{"formula": "Co5Cu3", "sg": "R-3m", "xc": "SevenNet-0 (machine-learned potential)", "mean atomic volume [Å^3/atom]": 11.4}
{"formula": "Sr2CuO2I", "sg": "R-3m, No. 166", "case": "ε_biax = -2.4% in the (0001) plane", "xc": "PBEsol", "mean atomic volume [Å^3/atom]": 22.5}